First-principles data

When TaNbAsBi (Pmm2) is calculated with vdW-DF3-opt1, the formation energy is -0.05 eV/atom. When BaAg2AuZn (I4mm) is calculated with r²SCAN+rVV10, the formation energy is -0.33 eV/atom. When MgSc3O (Pmmm) is calculated with rMS-RPBEl, the formation energy is -1.13 eV/atom. We ran DFT-PBEsol on HfCo3B (Pm-3m) and found that its formation energy is -0.48 eV/atom. We ran SevenNet-l3i5 (machine-learned potential) on Zr4CoPd (P4/mmm) and found that its formation energy is -0.34 eV/atom. We ran DFT-r2SCAN on Ba2ScTaO6 (C2/m) and found that its formation energy is -3.54 eV/atom. We ran DFT-r2SCAN on Ta3NbRu6 (Amm2) and found that its formation energy is -0.27 eV/atom. We ran BLYP on CsRbCa2Sb2 (P4mm) and found that its formation energy is -0.93 eV/atom.